Computed values

## an isolated pair of neutral As and Tc atoms, lowest electronic state found, positive if the Tc end is positive
scalar-relativistic r2SCAN results
electric dipole moment at an internuclear distance of 2.2 Å: 2.97 D

## SiO2 film on Si3N4, N atom (bonded to 3 Si at 1.72 to 1.91 Å; 1.9 Å from the defect's centre; 5.0 Å into the amorphous Si3N4 from the interface) at a Si dangling bond (backed by three N) (charge -1; 6.9 Å into the amorphous Si3N4 from the interface) in a stack
r2SCAN ΔSCF on HSE06 geometries results
remark: atoms' shifts narrowly missed their lab check; one small model of the interface
ΔBE (N 1s, same atom, with defect minus without): -1.42 eV

## iridium interstitial in amorphous Ir45Ta55, relaxed from the largest voids, site-averaged
PBEsol on r2SCAN geometries results
remark: the same calculation in r2SCAN missed its lab check; a learned potential made the glass; single hops understate the barrier to diffusion
smallest single-jump activation barrier: 1.60 eV

## α-germanium(II) telluride, B substituting for Te
DFT-HSE06 results
remark: this method missed its lab check
upper limit of the stable charge-state range: 0.00 e
minimum stable charge state: -3 e

## the reaction CCHCH(O)CHCCC* → CCHCH(O)CHCC* + C* on Ru(10-11)
RPBE//rev-vdW-DF2 results
remark: not checked against measurements
reaction energy relative to isolated adsorbed species, without coadsorbate interactions: -0.80 eV

## amorphous In-Zn oxide (In:Zn = 5:1), O atom (bonded to 3 In; 3.89 Å from the defect) at interstitial H (charge -1; as H on metal; nearest metals In at 1.9 Å, In at 1.9 Å, Zn at 2.8 Å, Zn at 2.9 Å and In at 3.1 Å)
DFT-r2SCAN results
remark: not checked against measurements; a learned potential made the glass; usually not the lowest form at this charge; includes a lasting rearrangement of the glass; without the cell's charged background, about 0.2 eV higher per unit of positive charge; with the core hole its sign may differ
O 1s binding energy shift without final-state effects, relative to the O average in the defect-free film: -0.36 eV
ΔE_B(O 1s, initial state) with respect to the same site in the defect-free cell: 0.01 eV

## a 6-atom Pd cluster on Si(111), with one CH3 on each top Si atom, lowest form found, unreacted with the surface
DFT-PBEsol results
remark: the same calculation in r2SCAN+rVV10 missed its lab check; may include a change of the surface itself; an atom lies within the surface; a much lower form may have been missed; rests on an intact structure that is metastable against reacting with the surface
E_4 + E_2 − E_N (adsorbed clusters, N the total number of atoms): 2.65 eV

## 2H-tungsten(IV) selenide, Cl substituting for Se next to the H interstitial, 2H polytype, at the measured lattice, charge 0, atom: Se with 3 W at 2.50 to 2.54 Å, 3.8 Å from the defect
HSE06 ΔSCF on r2SCAN geometries results
remark: such values missed their lab check, which had only other elements
binding-energy shift of the Se 3d photoemission peak from its position in the defect-free material: -0.12 eV

## intermediate in the aqueous cleavage of the Ge-Ge bond of GeH2(GeH3)-GeH3 (a cluster model of germanium) by water (helped by NH3), 3 further explicit waters, etchant at 1 mol/L, direct path with no adduct; at this point: with the bond broken and a new group on the center
ωB97M-V/SMD//B3LYP-D4 results
q_IAO(central Ge): 0.68 e
leaving Ge atom charge (IAO): -0.39 e
Wiberg index of the Ge–O bond just formed: 0.70

## BN (F-43m), Ga on B's site, neutral
DFT-r2SCAN results
radial distance R of the 4 nearest N atoms from Ga: 1.79 Å
stretching force constant between gallium and each of its 4 nearest nitrogen atoms: 21.9 eV/Å²

## dissociative electron capture by gaseous SnBr2 to give SnBr + Br⁻
ωB97M-V//ωB97X-D3(BJ) results
remark: not checked against measurements
minimum energy thermochemically required for the reaction at 0 K: 0.01 eV

## amorphous 2:1:2 indium-gallium-zinc oxide, In atom (neighbours O at 2.05, 2.13, 2.20 and 2.23 Å; nearest metal Zn at 2.82 Å; 2.13 Å from the defect) with the most spin in its sphere at an O vacancy holding one H (charge 0; as H on metal; the missing O was bonded to 2 In and 1 Zn; nearest metals Zn at 1.8 Å, In at 2.1 Å, In at 2.4 Å, Zn at 2.9 Å and Ga at 3.6 Å)
LAK on r2SCAN geometries results
remark: a learned potential made the glass; this form is never the stable one in HSE06
s-channel spin population in the atom's projector augmented-wave sphere: 0.104 electrons
atomic p spin population (PAW sphere): 0.094 electrons
n_d↑ − n_d↓ in the atom's PAW sphere: 0.006 electrons

## chlorine at the coincidence-lattice interface between Cu(111) and the Al-terminated (0001) face of wurtzite-structure AlN, solute coverage 1 atom per 0.72 nm², 13:9 coincidence cell, 13.9° rotation, AlN strained -2.2% and -2.2%
DFT-PBEsol results
remark: the same calculation in r2SCAN missed its lab check; an idealized interface, with no sites tried inside the AlN; the conductor would break within itself first; includes a transfer of charge that parted faces wouldn't have
Rice-Wang strengthening energy per solute atom (positive = strengthening, negative = embrittling), solute remaining on the AlN surface: -3.56 eV

## adsorbed cyclo-CH2CH2CHCHCH on the (110) surface of tungsten
optB88-vdW//rev-vdW-DF2 results
remark: the same calculation in rev-vdW-DF2 missed its lab check
E_f (vs. CH4(g), H2(g)): 3.48 eV

## free-standing (110) slab of tetragonal (P42/nmc) HfO2 with 6 cation layers, reference cell for hkl: 3.6 × 3.6 × 5.2 Å, adsorbate loading per face: 2 H2O per 26 Å²
r2SCAN on r2SCAN+rVV10 geometries results
remark: the same calculation in r2SCAN+rVV10 missed its lab check; it may have no barrier to the lower form; the bare film was held to its symmetry; only metastable
binding energy per adsorbed H2O relative to the pristine film (negative for favorable binding): -1.853 eV

## bare Cu(111), reaction CH3O3S* + H2 → MeSO3H + H* at a full inhibitor layer of methanesulfonic acid (bound by MeSO3H → CH3SO3* + ½ H2; 5.4 per nm²), 1.48 nm² cell, gas at 10 Pa
transition-state theory on r2SCAN+rVV10 results
remark: this method missed its lab check on layers' densities and losses
Arrhenius activation energy of the surface reaction starting from the adsorbed state at 250 °C: 0.53 eV
log10(A / s⁻¹) for the reaction from the adsorbed state at 250 °C: 12.4
log10(k/s⁻¹) from the adsorbed state at 250 °C: 7.3
common logarithm of the rate coefficient for the reverse process (per second) at 250 °C: 5.1
−k_B d ln k_des/d(1/T) of the gaseous product at 250 °C: 1.01 eV
log₁₀ of the Arrhenius prefactor for desorption of the gaseous reaction product, in s⁻¹, at 250 °C: 18.8